At the rev-vdW-DF2 level, Mo(CO)2 adsorbed on Mo/Si-terminated tetragonal MoSi2(110) shows a shortest interfacial Mo–Si bond, adsorbate Mo to surface Si of 2.35 Å, a nearest-neighbor distance from adsorbate Mo to surface Mo of 2.94 Å, a shortest interfacial C–Mo bond, adsorbate C to surface Mo of 1.99 Å, a Mo–C bond length in the adsorbate of 2.17 Å, a longest intra-adsorbate Mo-O bond length of 2.32 Å and a C–O bond length in the adsorbate of 1.22 Å.